Simulation summary

Compound & Space group & Case & Method & Remark & Result & expt. \\
\hline
GaCo$_{4}$Mn$_{2}$Si & No. 166 & neutral V$_{Mn}$, 32 atoms/cell & PBEsol & - & electronic density of states near the Fermi level (within about 0.4 eV) 0.618 states/eV per atom; degree of spin polarisation around E$_{F}$ 52.35 %; cell spin magnetic moment 29.45 Bohr magnetons; largest single-site spin moment (m$_{max}$) 2.587 Bohr magnetons & - \\
HfMoN2 & P-6m2 & neutral Mo vacancy, 36-atom cell & PBE & - & electronic density of states near the Fermi level (within about 0.4 eV) 0.352 states/eV per atom & - \\
GaAl$_{5}$NP$_{2}$As$_{3}$ & No. 8 & - & r2SCAN & - & unit-cell parameter a 14.14 Å; lattice parameter b 3.843 Å; lattice parameter c 9.077 Å & - \\
ordered MgIn$_{1.5}$Al$_{0.5}$O$_{4}$ & No. 166 & neutral V$_{In}$, 28 atoms/cell & HSE06 & - & theoretical widest band gap in the vicinity of the Fermi level 2.293 eV; theoretical energy gap between occupied and unoccupied states 0.000 eV; cell spin magnetic moment 3 Bohr magnetons; largest single-site spin moment (m$_{max}$) 0.476 Bohr magnetons & - \\
ordered Al$_{0.625}$In$_{0.125}$Ga$_{0.25}$P$_{0.75}$As$_{0.25}$ & No. 1 & - & PBEsol & - & cell volume per atom 21.5 Å^3/atom & - \\
ordered AlTe$_{0.25}$Se$_{0.5}$S$_{0.25}$ & No. 156 & Cl$_{Se}$ (site 1 of 2), 1 of 8 replaced & PBE+D3(BJ) & doubtful: the moment doesn't fit the electron count, so bands are partly filled on this k-mesh & theoretical energy gap between occupied and unoccupied states 0.000 eV & - \\
MoW$_{2}$GeSi$_{5}$ & No. 8 & - & r2SCAN & doubtful: it includes the strain energy of another functional's geometry & formation energy from the elements -0.28 eV/atom & - \\
BiSbI6 & R3 & - & PBE+D3(BJ) & without LO-TO splitting & highest phonon wavenumber at q = 0 (without LO–TO splitting) 151 cm-1 & - \\
InBAs$_{2}$ (11$\bar{2}$0) surface & No. 160 & 5.7 Å thin film & LDA & - & specific surface energy 0.28 J/m2 & - \\
HfO2 & Pca21 & (100) surface, 10.5 Å film & rev-vdW-DF2 & - & electron affinity χ 3.24 eV & HfO2 (phase not stated): electron affinity 2.7 eV \\
YSc2N3 & Cmcm & - & PBE & - & formation energy from the elements -1.70 eV/atom & - \\
ordered Sn$_{0.5}$Ge$_{0.25}$Si$_{0.25}$ & No. 115 & - & GFN1-xTB (tight binding) & - & C$_{44}$ 20.28 GPa; Poisson's ratio ν$_{H}$ in the Hill approximation 0.377; Vickers hardness predicted by an empirical model 2.674 GPa & - \\
ordered HgS$_{0.5}$Te$_{0.5}$ & No. 160 & Li$_{Hg}$ (next to 3 S and 1 Te), 1 of 14 replaced & PET-MAD-S 1.6 (machine-learned potential) & - & ΔE$_{sub}$ -1.79 eV & - \\
Ni2In3 & - & (0001) film, about 11 Å thick, with Ag for the outermost In & rVV10 & - & work function Φ 4.32 eV & - \\
δ-MoN & No. 186 & In$_{Mo}$ (site 1 of 2), 1 of 16 replaced & LDA & - & unit-cell parameter a 5.694 Å; lattice parameter c 5.618 Å; ⟨d⟩ from the doped site to its 6 NNs 2.277 Å; atomic volume change ΔΩ/Ω$_{0}$ 1.671 % & - \\
NiPd$_{5}$ & No. 164 & Cd$_{Pd}$ (site 1 of 3), 1 of 20 replaced & PBE & - & electronic density of states near the Fermi level (within about 0.4 eV) 1.365 states/eV per atom; degree of spin polarisation around E$_{F}$ -36.28 %; largest single-site spin moment (m$_{max}$) 0.951 Bohr magnetons & - \\
zircon (ZrSiO$_{4}$) & - & (110) facet, 9.4 Å thin film & PBE & - & valence band maximum below the vacuum level 7.77 eV & - \\
half-Heusler FeVSb (110) surface & - & 4.0 Å thin film & PBE & doubtful: it includes the strain energy of another functional's geometry & specific surface energy 1.62 J/m2 & - \\
W$_{3}$S$_{4}$Se$_{2}$ & No. 8 & isolated sheet, thickness of 4 layers & LDA & doubtful & valence band maximum below the vacuum level 4.35 eV & - \\
Ba2Sr2HfZr3O12 & P4mm & - & LDA & - & effective mass of electrons 0.47 m₀ & - \\
ordered AlP$_{0.6}$As$_{0.4}$ & No. 160 & Ge$_{As}$ (site 1 of 2), 1 of 8 replaced & PBEsol & doubtful: the moment doesn't fit the electron count, so bands are partly filled on this k-mesh & theoretical widest band gap in the vicinity of the Fermi level 0.613 eV; theoretical energy gap between occupied and unoccupied states 0.000 eV & - \\
SnCaRb$_{2}$Cl$_{6}$ & No. 146 & - & PBE & - & theoretical widest band gap in the vicinity of the Fermi level 3.657 eV; theoretical energy gap between occupied and unoccupied states 3.657 eV & - \\
cubic NbC (001) surface & - & 17.9 Å thin film & LDA & - & work function Φ 4.04 eV & NbC (Fm-3m): work function 3.8 eV \\
ordered Ge$_{0.25}$Si$_{0.75}$O$_{2}$ & No. 10 & Ga$_{Si}$ (site 2 of 2), 1 of 12 replaced & PBE & - & ΔE$_{sub}$ 4.01 eV & - \\